cubic AlOs [Pm-3m], interstitial F atom, F absorbed from F2 gas into its preferred site, coordinated to 2 Al and 2 Os by r2SCAN+rVV10 on rescaled r2SCAN geometries (remark: not checked against measurements) => solution energy without ZPE correction 1.11 eV, energy of solution corrected for zero-point vibrations using r2SCAN frequencies 1.14 eV
methylated a-SiO2 (SiOCH model) with 2.8 Si-CH3 and 1.4 OH per nm², reaction Ru(tmm)(CO)3 → Ru(tmm)(CO)2* + CO (Ru(tmm)(CO)3 = tricarbonyl(trimethylenemethane)ruthenium) at a full inhibitor layer of (dimethylamino)dimethyl(3,3,3-trifluoropropyl)silane (bound by SiMe2(C2H4CF3)(NMe2) + H* → SiC5H10F3* + C2H7N; 0.7 per nm²), surface cell area 1.45 nm², p = 10 Pa by transition-state theory on HSE06-D3(BJ)//r2SCAN+rVV10 (remark: not checked against measurements; one patch of a glass that a learned potential made; the slab may have a lower form; with estimated vibrations) => log10 of the site-normalized net reaction rate in s⁻¹ at 150 °C, with competing channels neglected -17.2, log10 of the site-normalized net reaction rate in s⁻¹ at 250 °C, with competing channels neglected -14.1, log10 of the site-normalized net reaction rate in s⁻¹ at 350 °C, with competing channels neglected -11.9